We ran HSE06 on r2SCAN geometries on a Ga atom (bonded to 4 O; 3.91 Å from the defect) at an O vacancy (charge 0; the missing O was bonded to 3 Ga; nearest metals Ga at 1.6 Å, Ga at 1.7 Å, Ga at 2.1 Å, Zn at 2.8 Å and Ga at 3.0 Å) in amorphous oxide of Ga and Zn in the atomic ratio 5:1 (remark: such values missed their lab check; a learned potential made the glass) and found that its ⁷¹Ga quadrupole coupling constant (C_Q) is 15.0 MHz. We ran r²SCAN on a Ga atom (bonded to 6 O; 3.67 Å from the defect) at interstitial H (charge -1; as a hydroxyl; nearest metals Ga at 2.4 Å, In at 2.7 Å, Ga at 3.0 Å, Ga at 3.3 Å and Ga at 3.4 Å) in amorphous 1:4:1 indium-gallium-zinc oxide (remark: such values missed their lab check; a learned potential made the glass; metals trap two of the electrons, and in HSE06 such forms are almost never as stable as charge +1; includes a lasting rearrangement of the glass) and found that its ⁷¹Ga quadrupole coupling constant (C_Q) is 17.7 MHz and its electric-field-gradient (EFG) asymmetry η is 0.67. We ran LAK on r2SCAN geometries on a Ga atom (bonded to 4 O and 1 H; to 4 O without the defect; 1.94 Å from the defect) at an O vacancy with two H 3.4 and 5.8 Å away (charge +2; as one H on metal and a hydroxyl; the missing O was bonded to 2 Ga and 1 Zn; the metals nearest to the vacant site are Ga at 1.7 Å, Ga at 2.0 Å, Zn at 2.2 Å, Ga at 3.3 Å and Zn at 3.4 Å) in amorphous oxide of Ga and Zn in the atomic ratio 2:1 (remark: such values missed their lab check; a learned potential made the glass; includes a lasting rearrangement of the glass; the sign means little, as η is near 1) and found that its ⁷¹Ga quadrupole coupling constant (C_Q) is 14.3 MHz. We ran r²SCAN on a Ga atom (bonded to 4 O; to 5 O without the defect; 2.47 Å from the defect) at an O vacancy holding one H (charge +1; as H on metal; the missing O was bonded to 4 Ga; nearest metals Ga at 1.9 Å, Ga at 2.1 Å, Ga at 2.5 Å, Ga at 2.7 Å and Ga at 3.0 Å) in amorphous In-Ga oxide (In:Ga = 1:5) (remark: such values missed their lab check; a learned potential made the glass; the structure isn't a minimum in HSE06; includes a lasting rearrangement of the glass) and found that its ⁷¹Ga quadrupole coupling constant (C_Q) is 11.5 MHz and its electric-field-gradient (EFG) asymmetry η is 0.71.